Q: What does r2SCAN give for monoclinic Ba6Se4S (No. 12)?
A: The density is 4.512 g/cm³, the mean distance to the nearest neighbour is 3.261 Å, the lattice constant a is 8.099 Å, the lattice constant b is 13.97 Å, the lattice constant c is 8.098 Å and the β of the conventional cell is 109.7 °.

Task: estimate the PBEsol result for substitutional Re on the W site (Re_W) in tetragonal Ta3W2 (No. 139) (1 in 10).
Answer: density of states within about 0.4 eV of the Fermi level 0.840 states/eV per atom

Task: estimate the PBEsol result for a (001) slab of monoclinic ZrO2 (5.2 Å film).
Answer: ionization energy 7.13 eV

Task: estimate the r2SCAN-L result for a neutral Pd vacancy defect (Vac_Pd) in tetragonal Rh4PdAl5 (No. 123) (40-atom cell, from the pure elements) (remark: doubtful: it includes the strain energy of another functional's geometry).
Answer: defect formation energy 1.52 eV

Q: What does WC give for hexagonal Ru6Ge2Si (No. 189)?
A: The density of states within about 0.4 eV of the Fermi level is 1.200 states/eV per atom.

Task: estimate the PBEsol result for Hf substituting for V (next to 3 Ge and 7 Si) in V2Mo2Ge3Si5 (Amm2) (1 in 6).
Answer: density of states within about 0.4 eV of the Fermi level 0.343 states/eV per atom

Task: estimate the vdW-DF2 result for In5Al2As4Sb3 (Cm).
Answer: theoretical gap between filled and empty levels 0.000 eV

Q: What does r2SCAN give for Rb2K2Cd2SnSi (Amm2)?
A: The hole mass (harmonic mean over directions) is 0.895 m_e, the shear modulus (Hill average) is 7.82 GPa, the Young's modulus (Hill average) is 20.12 GPa, the energy of mixing from RbKCdSn and RbKCdSi in the Amm2 structure is 0.408 meV/atom, the Poisson's ratio (Hill average) is 0.286 and the longitudinal speed of sound in a polycrystal is 2.755 km/s.

Task: estimate the r2SCAN+SOC result for a (010) slab of monoclinic AcCN2F (No. 11) (10.3 Å film).
Answer: theoretical band gap 3.81 eV

Task: estimate the PBEsol result for a (100) slab of tetragonal SrMnNiAs2 (No. 119) (4.0 Å film).
Answer: mean distance to the nearest neighbour 2.455 Å, distance between the film's outermost nuclei 4.943 Å and shortest distance between two atoms 2.266 Å

Task: estimate the LDA result for a (001) slab of orthorhombic TaAlB (No. 63) (7.7 Å film).
Answer: work function 4.38 eV

Task: estimate the HSE06 result for a neutral H interstitial in Ti3AuAl2 (P4/mmm) (24-atom cell).
Answer: density of states within about 0.4 eV of the Fermi level 0.593 states/eV per atom